formula, space group, case, functional, remark, result
Hf₄SSe₆Te, "Cm, No. 8", "neutral hafnium monovacancy (next to 2 S, 2 Se and 2 Te), 36-atom supercell, elemental reference states", r2SCAN+D3(BJ)-ATM, doubtful: it includes the strain energy of another functional's geometry, defect formation energy 6.60 eV
AgCu₂Al₃In, "Amm2, No. 38", -, PET-OMat-S (machine-learned potential), -, energy of formation 0.02 eV/atom
Sc₄CoSb(110) surface, "C2/c, No. 15", slab thickness = 12.8 Å, DFT-r2SCAN, -, surface energy 0.90 J/m2
Mg₂Cd₄Y₃Ag₃, "Imm2, No. 44", -, DFT-r2SCAN, -, bulk modulus 66 GPa